Calculated properties

Task: estimate the PBEsol result for a CoFe3Mn(010) slab [Imm2] (5.2 Å film).
Answer: specific surface energy 3.5 J m-2